First-principles data

- amorphous In-Ga-Zn oxide (In:Ga:Zn = 4:2:3), O atom (bonded to 2 In and 1 Zn; to 1 In and 2 Zn without the defect; 2.29 Å from the defect) at an O vacancy holding one H (charge +1; as H on metal; the missing O was bonded to 3 In and 1 Zn; nearest metals In at 1.9 Å, Zn at 2.0 Å, In at 2.5 Å, In at 3.1 Å and Zn at 3.5 Å): HSE06 on r2SCAN geometries (remark: such values missed their lab check; a learned potential made the glass) ¹⁷O quadrupolar coupling constant C_Q 5.07 MHz
- InGaZnO4 in a low-density amorphous state at 5.24 g/cm³, O atom (bonded to 1 In, 1 Ga and 1 Zn at 1.82 to 2.14 Å), pristine structure from quench run 6: HSE06 on r2SCAN geometries (remark: such values missed their lab check; a learned potential made the glass) ¹⁷O quadrupolar coupling constant C_Q 5.46 MHz
- amorphous InZnO_x (In/Zn = 1/5), O atom (bonded to 1 In and 3 Zn at 1.97 to 2.20 Å), pristine structure from quench run 2: r2SCAN with semicore states (remark: such values missed their lab check; a learned potential made the glass) ¹⁷O quadrupolar coupling constant C_Q 2.20 MHz
- amorphous oxide with a metal composition of In:Ga:Zn = 2:2:1, O atom (bonded to 2 Ga and 1 Zn at 1.81 to 2.08 Å), pristine structure from quench run 6: HSE06 on r2SCAN geometries (remark: such values missed their lab check; a learned potential made the glass) ¹⁷O quadrupolar coupling constant C_Q 5.06 MHz
- am-In2O3, O atom (bonded to 3 In; 2.28 Å from the defect) at an O vacancy holding two H (charge +2; as one H on metal and a hydroxyl; the missing O was bonded to 4 In; nearest metals In at 1.9 Å, In at 2.2 Å, In at 2.3 Å, In at 2.5 Å and In at 3.7 Å): LAK on r2SCAN geometries (remark: such values missed their lab check; a learned potential made the glass) ¹⁷O quadrupolar coupling constant C_Q 2.96 MHz
- amorphous oxide with a metal composition of In:Ga:Zn = 3:2:1, O atom (neighbours Ga at 1.92 Å (which has 4 O), In at 2.16 Å (5 O), In at 2.17 Å (6 O), In at 2.31 Å (5 O); 1.73 Å from the defect) at an O vacancy holding one H (charge -1; as H on metal; the missing O was bonded to 2 In and 2 Ga; nearest metals In at 2.0 Å, In at 2.3 Å, Ga at 2.3 Å, Ga at 2.3 Å and In at 2.9 Å): DFT-r2SCAN (remark: such values missed their lab check; a learned potential made the glass; it may ionize in a larger cell; metals trap two of the electrons, and in HSE06 such forms are almost never as stable as charge +1) ¹⁷O quadrupolar coupling constant C_Q 2.46 MHz, quadrupolar asymmetry 0.54
- amorphous oxide with a metal composition of In:Ga:Zn = 5:1:3, O atom (bonded to 1 In and 3 Zn at 2.04 to 2.12 Å), pristine structure from quench run 3: HSE06 on r2SCAN geometries (remark: such values missed their lab check; a learned potential made the glass) ¹⁷O quadrupolar coupling constant C_Q 2.26 MHz
- amorphous oxide with a metal composition of In:Ga:Zn = 1:3:2, O atom (bonded to 1 In, 2 Ga and 1 Zn; 3.99 Å from the defect) at interstitial H (charge +1; as a hydroxyl; nearest metals Zn at 2.4 Å, In at 2.5 Å, In at 2.8 Å, Ga at 2.9 Å and Zn at 2.9 Å): HSE06 on r2SCAN geometries (remark: such values missed their lab check; a learned potential made the glass) ¹⁷O quadrupolar coupling constant C_Q -2.19 MHz
- amorphous In-Ga-Zn oxide (In:Ga:Zn = 3:1:2), O atom (bonded to 2 In and 2 Zn; to 1 In and 2 Zn without the defect; 2.97 Å from the defect) at an O vacancy (charge 0; the missing O was bonded to 1 In, 1 Ga and 2 Zn; nearest metals Ga at 1.7 Å, Zn at 1.8 Å, Zn at 1.9 Å, In at 2.6 Å and Ga at 3.3 Å): HSE06 on r2SCAN geometries (remark: such values missed their lab check; a learned potential made the glass; the sign means little, as η is near 1) ¹⁷O quadrupolar coupling constant C_Q 4.05 MHz
- amorphous In-Ga-Zn oxide (In:Ga:Zn = 2:1:2), O atom (bonded to 1 In and 3 Zn at 1.92 to 2.12 Å), defect-free, quenched sample 2: HSE06 on r2SCAN geometries (remark: such values missed their lab check; a learned potential made the glass) ¹⁷O quadrupolar coupling constant C_Q 1.84 MHz
- amorphous oxide with a metal composition of In:Ga:Zn = 2:1:1, O atom (bonded to 1 In and 2 Ga; 3.25 Å from the defect) at an O vacancy (charge 0; the missing O was bonded to 3 In; nearest metals In at 1.7 Å, In at 1.9 Å, In at 2.3 Å, In at 3.1 Å and Ga at 3.3 Å): HSE06 on r2SCAN geometries (remark: such values missed their lab check; a learned potential made the glass) ¹⁷O quadrupolar coupling constant C_Q 4.40 MHz
- amorphous InZnO_x (In/Zn = 1/1), O atom (bonded to 4 Zn at 1.92 to 1.99 Å), pristine structure from quench run 4: DFT-r2SCAN (remark: such values missed their lab check; a learned potential made the glass) ¹⁷O quadrupolar coupling constant C_Q -1.12 MHz, quadrupolar asymmetry 0.66
- amorphous In-Ga-Zn oxide (In:Ga:Zn = 1:1:4), O atom (bonded to 1 In, 1 Ga and 2 Zn; 3.19 Å from the defect) at an O vacancy holding one H (charge +1; as H on metal; the missing O was bonded to 1 Ga and 2 Zn; nearest metals Ga at 1.7 Å, Zn at 1.9 Å, Zn at 2.9 Å, Ga at 3.4 Å and Zn at 3.4 Å): LAK on r2SCAN geometries (remark: such values missed their lab check; a learned potential made the glass) ¹⁷O quadrupolar coupling constant C_Q -2.73 MHz
- amorphous Ga-Zn oxide (Ga:Zn = 1:2), O atom (bonded to 2 Ga and 2 Zn; 3.69 Å from the defect) at an O vacancy holding two H (charge +2; as one H on metal and a hydroxyl; the missing O was bonded to 1 Ga and 3 Zn; nearest metals Ga at 1.9 Å, Zn at 1.9 Å, Zn at 2.1 Å, Zn at 2.8 Å and Zn at 3.3 Å): HSE06 on r2SCAN geometries (remark: such values missed their lab check; a learned potential made the glass) ¹⁷O quadrupolar coupling constant C_Q 3.90 MHz
- amorphous oxide with a metal composition of In:Ga:Zn = 5:1:6, O atom (bonded to 2 In and 1 Zn; 3.80 Å from the defect) at an O vacancy (charge +2; the missing O was bonded to 2 In and 2 Zn; nearest metals Zn at 2.3 Å, In at 2.4 Å, Zn at 2.5 Å, In at 2.6 Å and Zn at 3.0 Å): HSE06 on r2SCAN geometries (remark: such values missed their lab check; a learned potential made the glass) ¹⁷O quadrupolar coupling constant C_Q -2.85 MHz
- amorphous oxide with a metal composition of In:Ga:Zn = 1:2:1, O atom (bonded to 1 In and 2 Ga; 2.74 Å from the defect) at an O vacancy (charge +2; the missing O was bonded to 2 Ga and 1 Zn; nearest metals Zn at 2.1 Å, Ga at 2.7 Å, Ga at 2.9 Å, Ga at 3.3 Å and Ga at 3.3 Å): HSE06 on r2SCAN geometries (remark: such values missed their lab check; a learned potential made the glass; includes a lasting rearrangement of the glass) ¹⁷O quadrupolar coupling constant C_Q 5.18 MHz
- amorphous oxide with a metal composition of In:Ga:Zn = 1:4:1, O atom (bonded to 1 In and 2 Ga at 1.85 to 2.03 Å), pristine structure from quench run 1: LAK on r2SCAN geometries (remark: such values missed their lab check; a learned potential made the glass) ¹⁷O quadrupolar coupling constant C_Q 4.95 MHz
- amorphous In-Zn oxide (In:Zn = 1:2), O atom (bonded to 1 In and 2 Zn; to 1 In and 3 Zn without the defect; 2.70 Å from the defect) at interstitial H (charge -1; as a hydroxyl; nearest metals Zn at 2.5 Å, Zn at 2.5 Å, Zn at 2.6 Å, Zn at 2.6 Å and In at 2.7 Å): DFT-r2SCAN (remark: such values missed their lab check; a learned potential made the glass; it may ionize in a larger cell; metals trap two of the electrons, and in HSE06 such forms are almost never as stable as charge +1) ¹⁷O quadrupolar coupling constant C_Q 3.72 MHz, quadrupolar asymmetry 0.41
- amorphous In-Ga oxide (In:Ga = 3:1), O atom (bonded to 3 In and 1 Ga; 2.73 Å from the defect) at an O vacancy holding one H (charge -1; as H on metal; the missing O was bonded to 2 In and 2 Ga; nearest metals Ga at 2.0 Å, In at 2.2 Å, In at 2.4 Å, Ga at 2.5 Å and Ga at 3.3 Å): HSE06 on r2SCAN geometries (remark: such values missed their lab check; a learned potential made the glass; it may ionize in a larger cell; metals trap two of the electrons, and in HSE06 such forms are almost never as stable as charge +1; includes a lasting rearrangement of the glass) ¹⁷O quadrupolar coupling constant C_Q -2.67 MHz
- amorphous oxide with a metal composition of In:Ga:Zn = 1:3:6, O atom (bonded to 1 Ga and 3 Zn at 1.90 to 2.10 Å), pristine structure from quench run 4: DFT-r2SCAN (remark: such values missed their lab check; a learned potential made the glass) ¹⁷O quadrupolar coupling constant C_Q 3.01 MHz, quadrupolar asymmetry 0.70
- amorphous In-Zn oxide (In:Zn = 1:3), O atom (bonded to 4 Zn; 3.99 Å from the defect) at an O vacancy holding two H (charge 0; as two H on metals; the missing O was bonded to 1 In and 3 Zn; nearest metals Zn at 2.1 Å, Zn at 2.1 Å, Zn at 2.3 Å, In at 2.3 Å and Zn at 3.2 Å): HSE06 on r2SCAN geometries (remark: such values missed their lab check; a learned potential made the glass) ¹⁷O quadrupolar coupling constant C_Q 3.99 MHz
- amorphous oxide with a metal composition of In:Ga:Zn = 3:1:1, O atom (bonded to 2 In, 1 Ga and 1 Zn; 2.89 Å from the defect) at interstitial H (charge +1; as a hydroxyl; nearest metals In at 2.6 Å, Zn at 2.7 Å, In at 2.7 Å, Ga at 2.7 Å and In at 2.8 Å): LAK on r2SCAN geometries (remark: such values missed their lab check; a learned potential made the glass; the sign means little, as η is near 1) ¹⁷O quadrupolar coupling constant C_Q 2.15 MHz
- amorphous oxide with a metal composition of In:Ga:Zn = 4:1:1, O atom (bonded to 4 In; 2.90 Å from the defect) at an O vacancy (charge 0; the missing O was bonded to 3 In and 1 Zn; nearest metals Zn at 1.9 Å, In at 2.0 Å, In at 2.1 Å, In at 2.3 Å and In at 3.7 Å): DFT-r2SCAN (remark: such values missed their lab check; a learned potential made the glass; it may ionize in a larger cell) ¹⁷O quadrupolar coupling constant C_Q 1.09 MHz, quadrupolar asymmetry 0.67
- amorphous In-Ga-Zn oxide (In:Ga:Zn = 2:1:3), O atom (bonded to 3 In; to 4 In without the defect; 2.49 Å from the defect) at interstitial H (charge -1; as a hydroxyl; nearest metals Zn at 2.4 Å, Zn at 2.6 Å, In at 2.7 Å, In at 2.7 Å and Zn at 2.8 Å): HSE06 on r2SCAN geometries (remark: such values missed their lab check; a learned potential made the glass; it may ionize in a larger cell; metals trap two of the electrons, and in HSE06 such forms are almost never as stable as charge +1; includes a lasting rearrangement of the glass) ¹⁷O quadrupolar coupling constant C_Q 4.83 MHz